First-principles data

HSE06 predicts that Zn2ZrF8 (C2/m) has a theoretical band gap of 7.0 eV.
HSE12s gives the (010) surface of PbCd2SeTe2 (Cm) (6.8 Å film) a theoretical band gap of 1.8 eV.
HSE06 gives a BaAu2GeTe4(010) slab (I222) (15.9 Å thin film) a theoretical band gap of 1.1 eV.
HSE06 predicts that a film, in (010) orientation, of ScHfAu4 (~9 Å slab cut parallel to {100} of the tetragonal parent structure, with Ag occupying the outermost Au sites) has a theoretical band gap of 0.0 eV.
mBEEF gives Pt2SeSO8 (Amm2) a theoretical band gap of 0.3 eV.
LDA gives a film, in (001) orientation, of BaCaSn (approx. thickness 10 Å, Pd instead of the outermost Ba) a theoretical band gap of 0.0 eV.
GAM predicts that VZn3Ga3 (R-3m) has a theoretical band gap of 0.0 eV.
WC gives ullmannite-type IrBiS a theoretical band gap of 0.8 eV.